transition-state theory on HSE06-D3(BJ)//r2SCAN+rVV10 run on amorphous HfO2 with 6.7 OH per 100 Å² of surface, reaction O-[C4H12NSi]* + HfI4 → O-HfI3* + [C4H12NSi]I at a full inhibitor layer of bis(dimethylamino)dimethylsilane (bound by SiMe2(NMe2)2 + H* → SiC4H12N* + C2H7N; 1.7 per nm²), less one molecule per cell,, lateral cell area 1.19 nm², under 10 Pa of gas (remark: not checked against measurements; one patch of a glass that a learned potential made; with estimated vibrations) finished: log10(net TOF / s⁻¹) at 350 °C, without competing reactions = -0.3